Calculated properties

tetragonal BTO, Mo-for-Ti substitution (Mo_Ti), using elemental reference phases for the atomic chemical potentials | HSE06 (remark: the perfect host is probably unstable at 0 K; a hybrid suits this metal reservoir poorly; not checked against measurements) | formation energy with Fermi level in mid gap: 2.41 eV | most stable charge with Fermi level in mid gap: 2 e | formation energy with Fermi level at valence band top (charge +2): -0.96 eV | formation energy with Fermi level at valence band top (charge +1): 1.42 eV | formation energy with Fermi level at valence band top (charge -1): 6.76 eV | formation energy with Fermi level at valence band top (charge -3): 12.69 eV
GeSi3 (P-4m2, No. 115), Ti-for-Ge substitution (Ti_Ge), chemically ordered alloy, elemental reservoirs (Δμi = 0 for all species) | rev-vdW-DF2 with HSE06 band edges (remark: not checked against measurements) | formation energy with Fermi level in mid gap: 2.15 eV | most stable charge with Fermi level in mid gap: 0.00 e
zinc blende indium arsenide (F-43m, No. 216), Si-for-In substitution (Si_In), using elemental reference phases for the atomic chemical potentials | r²SCAN+rVV10 with HSE06 band edges (remark: not checked against measurements) | formation energy with Fermi level in mid gap: 0.58 eV | most stable charge with Fermi level in mid gap: 1 e
boron carbide (Cm, No. 8), Ti interstitial defect (Ti_i), at the chemical-potential limit giving the lowest formation energy, Δμ(Ti) = -3.05 eV (elemental reference) | r²SCAN with HSE06 band edges (remark: a lower state may be missing; not checked against measurements) | formation energy with Fermi level in mid gap: 7.75 eV
zinc-blende AlAs (F-43m), Pb on Al's site, with the pure elements as reservoirs | HSE06 (remark: a lower state may be missing; not checked against measurements) | formation energy with Fermi level in mid gap: 1.97 eV | most stable charge with Fermi level in mid gap: 1 e | formation energy with Fermi level at valence band top (charge +1): 0.93 eV | formation energy with Fermi level at valence band top (charge 0): 2.52 eV | formation energy with Fermi level at valence band top (charge -1): 4.47 eV
h-BN (P63/mmc), interstitial Ti, with the pure elements as reservoirs | rev-vdW-DF2 with HSE06 band edges (remark: a lower state may be missing; not checked against measurements) | formation energy with Fermi level in mid gap: 2.72 eV | most stable charge with Fermi level in mid gap: 1 e
B-tantala, Ge-for-Ta substitution (Ge_Ta), using elemental reference phases for the atomic chemical potentials | rev-vdW-DF2 with HSE06 band edges (remark: not checked against measurements) | formation energy with Fermi level in mid gap: 5.59 eV | most stable charge with Fermi level in mid gap: -1 e
monoclinic arsenic selenide (P2_1/c, No. 14), Si-for-Se substitution (Si_Se), Wyckoff 4e, CN = 2 (As), ⟨d⟩ = 2.43 Å, μ = μ(pure element) for each species | rev-vdW-DF2 with HSE06 band edges (remark: not checked against measurements) | formation energy with Fermi level in mid gap: 1.76 eV | most stable charge with Fermi level in mid gap: 0.00 e
t-zirconium dioxide, Pb-for-Zr substitution (Pb_Zr), using elemental reference phases for the atomic chemical potentials | rev-vdW-DF2 with HSE06 band edges (remark: not checked against measurements) | formation energy with Fermi level in mid gap: 8.36 eV | most stable charge with Fermi level in mid gap: 0.00 e
C (Fd-3m), Ni on C's site, with the pure elements as reservoirs | rev-vdW-DF2 with HSE06 band edges (remark: not checked against measurements) | formation energy with Fermi level in mid gap: 7.87 eV | most stable charge with Fermi level in mid gap: 0.00 e
ZB gallium arsenide, Ag-for-Ga substitution (Ag_Ga), using elemental reference phases for the atomic chemical potentials | HSE06 (remark: not checked against measurements) | formation energy with Fermi level in mid gap: 2.40 eV | most stable charge with Fermi level in mid gap: -1 e | formation energy with Fermi level at valence band top (charge 0): 2.76 eV | formation energy with Fermi level at valence band top (charge -1): 3.07 eV | formation energy with Fermi level at valence band top (charge -2): 3.80 eV
3C-silicon carbide (F-43m, No. 216), Ca-for-Si substitution (Ca_Si), using elemental reference phases for the atomic chemical potentials | HSE06 (remark: not checked against measurements) | formation energy with Fermi level in mid gap: 6.64 eV | most stable charge with Fermi level in mid gap: 0.00 e | formation energy with Fermi level at valence band top (charge +1): 5.93 eV | formation energy with Fermi level at valence band top (charge 0): 6.64 eV | formation energy with Fermi level at valence band top (charge -1): 7.88 eV | formation energy with Fermi level at valence band top (charge -2): 9.62 eV
α-quartz silica (P3_221, No. 154), Bi-for-Si substitution (Bi_Si), using elemental reference phases for the atomic chemical potentials | HSE06 (remark: not checked against measurements) | formation energy with Fermi level in mid gap: 7.90 eV | most stable charge with Fermi level in mid gap: -1 e | formation energy with Fermi level at valence band top (charge +1): 6.37 eV | formation energy with Fermi level at valence band top (charge 0): 8.61 eV | formation energy with Fermi level at valence band top (charge -1): 11.81 eV | formation energy with Fermi level at valence band top (charge -3): 26.99 eV
GaAl7N8 (gallium aluminum nitride) (Cm, No. 8), Si-for-Ga substitution (Si_Ga), chemically ordered alloy, elemental reservoirs (Δμi = 0 for all species) | rev-vdW-DF2 with HSE06 band edges (remark: not checked against measurements) | formation energy with Fermi level in mid gap: -1.43 eV | most stable charge with Fermi level in mid gap: 1 e
zinc-blende BP (F-43m), Na on B's site, with the pure elements as reservoirs | HSE06 (remark: not converged with the cell's size; not checked against measurements) | formation energy with Fermi level in mid gap: 6.79 eV | most stable charge with Fermi level in mid gap: 0.00 e | formation energy with Fermi level at valence band top (charge 0): 6.79 eV
monoclinic HfO2 (P21/c), B on O's site, on the 4e site with 3 Hf + 1 O neighbours at a mean 2.19 Å, with the pure elements as reservoirs | r²SCAN with HSE06 band edges (remark: an unsure finite-size correction; not checked against measurements) | formation energy with Fermi level in mid gap: 6.12 eV | most stable charge with Fermi level in mid gap: 5 e
anatase (titanium dioxide), K interstitial defect (K_i), using elemental reference phases for the atomic chemical potentials | HSE06 (remark: a lower state may be missing; not checked against measurements) | formation energy with Fermi level in mid gap: 1.46 eV | most stable charge with Fermi level in mid gap: 1 e | formation energy with Fermi level at valence band top (charge +1): -0.38 eV
alpha-aluminum oxide, Na interstitial defect (Na_i), using elemental reference phases for the atomic chemical potentials | r²SCAN with HSE06 band edges (remark: a lower state may be missing; not checked against measurements) | formation energy with Fermi level in mid gap: 3.36 eV | most stable charge with Fermi level in mid gap: 1 e
aluminum antimonide (F-43m, No. 216), Zn-for-Al substitution (Zn_Al), using elemental reference phases for the atomic chemical potentials | HSE06 (remark: not checked against measurements) | formation energy with Fermi level in mid gap: 0.21 eV | most stable charge with Fermi level in mid gap: -1 e | formation energy with Fermi level at valence band top (charge 0): 0.89 eV | formation energy with Fermi level at valence band top (charge -1): 1.09 eV
Al7BN8 (Cm, No. 8), Zr-for-B substitution (Zr_B), chemically ordered alloy, elemental reservoirs (Δμi = 0 for all species) | HSE06 (remark: a hybrid suits this metal reservoir poorly; not checked against measurements) | formation energy with Fermi level in mid gap: -2.37 eV | most stable charge with Fermi level in mid gap: 1 e | formation energy with Fermi level at valence band top (charge +1): -4.90 eV | formation energy with Fermi level at valence band top (charge 0): -0.82 eV | formation energy with Fermi level at valence band top (charge -1): 4.12 eV | formation energy with Fermi level at valence band top (charge -2): 9.11 eV
3R-molybdenum disulphide (R3m, No. 160), Ge-for-S substitution (Ge_S), Wyckoff 3a site with 3 Mo neighbours, mean distance 2.40 Å, chemical potentials set to the elemental phases | HSE06 (remark: not checked against measurements) | formation energy with Fermi level in mid gap: 2.77 eV | most stable charge with Fermi level in mid gap: -1 e | formation energy with Fermi level at valence band top (charge -1): 3.44 eV | formation energy with Fermi level at valence band top (charge -2): 4.30 eV
cubic indium phosphide (F-43m, No. 216), W interstitial defect (W_i), using elemental reference phases for the atomic chemical potentials | rev-vdW-DF2 with HSE06 band edges (remark: a lower state may be missing; not checked against measurements) | formation energy with Fermi level in mid gap: 5.07 eV | most stable charge with Fermi level in mid gap: 2 e
alpha-germanium selenide, In-for-Ge substitution (In_Ge), using elemental reference phases for the atomic chemical potentials | rev-vdW-DF2 with HSE06 band edges (remark: not checked against measurements) | formation energy with Fermi level in mid gap: -0.11 eV | most stable charge with Fermi level in mid gap: -1 e
hexagonal La2O3 (P-3m1), Mo on La's site, with the pure elements as reservoirs | rev-vdW-DF2 with HSE06 band edges (remark: not checked against measurements) | formation energy with Fermi level in mid gap: 5.16 eV | most stable charge with Fermi level in mid gap: 2 e